Computed values

PBEsol predicts that orthorhombic Al2BAs3 (Imm2) (+2.25% shear strain between [001] and [100]) (remark: doubtful) has a static dielectric constant ε0 of 12.2. PBEsol gives orthorhombic CaMn2O5 (Pmmn) (+3% uniaxial strain along [001], other dimensions held) a maximum local spin moment of 2.134 Bohr magnetons, an elastic strain energy of 1.423 meV/atom and a σ (uniaxial, tension positive) of 1.366 GPa. SevenNet-0 (machine-learned potential) gives tetragonal TaRu2Ni3Al4 (P4mm) a volume of 13.3 Å3/atom. r2SCAN predicts that tetragonal CrIr2Ni9 (P4/mmm) has a bulk modulus B of 216 GPa. TASK gives WC-type niobium(III) nitride (+3% shear strain between [0001] and [11-20]) a theoretical electronic band gap of 0.00 eV. In experiments on unstrained NbN (δ, cubic, Fm-3m), the band gap is 0 eV (a metal, no gap). PBEsol+DMFT predicts that tetragonal Mn2CoGe (P4/mmm) (+3% biaxial strain in the (001) plane, other dimensions held) has a max. long-lived d moment (PM state) of 2.699 Bohr magnetons and a maximum instantaneous local moment of a d shell of 3.083 Bohr magnetons. SCAN gives monoclinic Cu4Ge2Se3S3 (Pm) an electronic DOS in a window of about ±0.4 eV centered on the Fermi energy of 0.597 states/eV per atom. SevenNet-0 (machine-learned potential) predicts that rhombohedral CoNiSn6 (R-3) has a volume of 23.3 Å3/atom.